Computed values

At the r2SCAN level, Gd3Au4Al2 (C2/m) shows an Al 3p orbital occupancy per atom of 2.5 and a band center ε_3p − EF of occupied Al states of -2.81 eV.
At the r2SCAN level, cubic TiVIrAl (F-43m, cubic) shows a bulk-to-shear modulus ratio of 1.61, a vl of 6.23 km s⁻¹, a shear-wave speed cs of 3.63 km s⁻¹, an average sound velocity of 4.03 km s⁻¹, a Debye temp. of 491 K and a glass limit of κ_lat of 1.3 W/m-K.
At the r2SCAN level, tetragonal Hf₂ZrPd₂ (P4/mbm, tetragonal) shows a PDOS(EF) of hafnium 5d orbitals per eV per atom of Hf of 0.73, a PDOS(EF) of zirconium 4d orbitals per eV per atom of Zr of 1.20 and a PDOS(EF) of palladium 4d orbitals per eV per atom of Pd of 0.15.
At the r2SCAN level, tetragonal Mg₂NiIr₃Sn₄ (P-4m2, tetragonal) (remark: metallic, and in good metals electrons carry most of the heat) shows a bulk-to-shear modulus ratio of 6.82, a vl of 3.78 km s⁻¹, a shear-wave speed cs of 1.32 km s⁻¹, an average sound velocity of 1.51 km s⁻¹, a Debye temp. of 165 K and a glass limit of κ_lat of 0.49 W/m-K.
At the r2SCAN+rVV10 level, triclinic KAgHg₂Cl₈ (P-1, triclinic) shows a mean net atomic charge of K from Bader analysis of 0.87 e, a mean net atomic charge of Ag from Bader analysis of 0.95 e, a mean net atomic charge of Hg from Bader analysis of 0.90 e and a mean net atomic charge of Cl from Bader analysis of -0.45 e.
According to r2SCAN+rVV10, monoclinic Cs₂SnPo₃ (C2/m, monoclinic) has a ΔHf of -0.71 eV/atom.
According to r2SCAN, tetragonal BaSeO₄ (barium selenate) (I4₁/a, tetragonal) has an electron DOS mass mde of 0.53 m0, an effective density of states in the conduction band at room temperature of 9.7e+18 cm^-3, a ΔE to next CB of 0.95 eV, an effective mass (holes) of 5.1 m0, a hole density-of-states effective mass of 10 m0 and an effective density of states in the valence band at room temperature of 8e+20 cm^-3.
At the r2SCAN level, cubic Sr₃Y₂Ge₃O₁₂ (Ia-3d, cubic) shows an Eg (r2SCAN, no SOC) of 3.89 eV.
At the r2SCAN level, LaZr2Zn9 (R-3m) shows a ρλ product along the least favorable axis of 17.5 ×10⁻¹⁶ Ω m² and a current spin polarization of -17 %.
At the r2SCAN shifted to the HSE06 gap level, BaCaSn (P63mc) shows a long-wavelength refractive index of 4.04, an ε∞ of 16.3, an optical constant n at 589 nm of 3.73, a Δn (long-wavelength limit) of 0.073, a Δn at 589 nm of 0.973 and a photon energy hν at the 1 per micron onset of direct absorption of 0.75 eV.
According to HSE06, monoclinic NaTl₂UCl₆ (C2/m, monoclinic) has a calculated bandgap of 2.08 eV.
According to r2SCAN+U, AgCoF4 (P-1) has a nearest-neighbour bond length d(Co–F) of 1.80 Å and a nearest-neighbour bond length d(Ag–F) of 2.27 Å.